Computed values

Q: What does rev-vdW-DF2 give for the band of the Si-O stretch of OH bonded to Si (mixed with the bend of OH bonded to Si; motion of the slab's own bonds; the lower in wavenumber of 2 such; one mode per cell) at the reacting site after the step Hf-O-H* + SiMe3(NMe2) → Hf-O-SiMe3* + HNMe2 (earlier: HfCl4 binds at O-H and loses Cl as HCl, then H2O replaces the grafted group's Cl with OH, releasing HCl (three times)) on α-cristobalite SiO₂(101) with a single-silanol density of 4.9 nm⁻² (cell covering 1.6 square nanometres) (remark: such values missed their lab check in r2SCAN+rVV10; another conformer than in r2SCAN+rVV10; the product may have lower forms)?
A: The harmonic wavenumber is 877 cm-1.